1. monoclinic Ni₃Sn₄(001)/cubic GeTe(100): r2SCAN+rVV10 minimum atom–atom distance between film and substrate 2.30 Å, interface dipole potential 0.148 eV
2. rhombohedral Sr₃P₂O₈(0001)/palmierite-type Ba₃P₂O₈(0001) heterojunction: r2SCAN+rVV10 with HSE06 band edges valence band lineup (film measured from the substrate) -0.00121 eV, conduction band lineup (film measured from the substrate) 0.475 eV
3. C2/m Pt3Si(11-1) on P4/mmm TiAl(101): r2SCAN+rVV10 separation work 4.58 J m⁻², minimum atom–atom distance between film and substrate 2.41 Å, contact potential difference 0.912 eV
4. hexagonal NbSe₂(0001)/cubic LuNiSb(110): r2SCAN+rVV10 minimum atom–atom distance between film and substrate 2.37 Å, interface dipole potential 2.07 eV
5. film of ErTaO₄ on 4H-SiC: r2SCAN with hybrid band edges (remark: a learned potential made the glass; 4f levels left out) valence band offset (VBO, hole barrier) 2.25 eV
6. rock-salt NbN(100)/cubic Li₂Te(110): r2SCAN+rVV10 (remark: this method failed a lab check: work of separation) separation work 0.899 J m⁻²
7. hexagonal ScB₂(101̄1)/trigonal GeO₂(101̄1): r2SCAN+rVV10 (remark: this method failed a lab check: work of separation) separation work 2.73 J m⁻²
8. In₀.₁₈₇₅Al₀.₆₂₅Ga₀.₁₈₇₅N/Al₀.₆₂₅Ga₀.₃₇₅N interface on a (0001) Al₀.₆₂₅Ga₀.₃₇₅N substrate: HSE06 + spin-orbit coupling conduction band lineup (second layer measured from the first layer) 0.652 eV, calculated Eg(first layer) 3.69 eV, calculated Eg(second layer) 4.61 eV
9. Fm-3m KH(110) on Pmc21 AlGaN2(100) [wurtzite (11-20)]: r2SCAN+rVV10 with HSE06 band edges valence band lineup (film measured from the substrate) -0.684 eV, conduction band lineup (film measured from the substrate) -0.566 eV
10. orthorhombic YSi(001)/CsCl-type HoMg(100): r2SCAN+rVV10 separation work 1.92 J m⁻², minimum atom–atom distance between film and substrate 2.81 Å, contact potential difference 0.190 eV
11. cubic ZnS(110)/rhombohedral CdCN₂(112̄0) heterojunction, coincidence cell 2: r2SCAN+rVV10 with HSE06 band edges valence band lineup (film measured from the substrate) -0.108 eV, conduction band lineup (film measured from the substrate) -0.301 eV
12. Sn(100) deposited on Al₂O₃(100) (β-gallia structure): r2SCAN+rVV10 interfacial separation 3.35 Å